Calculated properties

According to RPBE on rescaled r2SCAN geometries, a free-standing 1.77 nm thick (111) film of cobalt monosilicide (P2$_1$3) (28-atomic-layer slab, asymmetrically terminated, top ending in Co and truncated 0.71 Å above the next Si layer, 300 K, J ∥ [1$\bar{2}$1]) (remark: not checked against measurements; functionals differ widely on its moments) has a ballistic conductance per width G/W at -0.2 eV relative to the Fermi level of 3.66 G₀/nm, a ballistic conductance per width G/W at -0.1 eV relative to the Fermi level of 2.61 G₀/nm, a ballistic conductance per width G/W at +0.1 eV relative to the Fermi level of 4.36 G₀/nm and a ballistic conductance per width G/W at +0.2 eV relative to the Fermi level of 3.41 G₀/nm.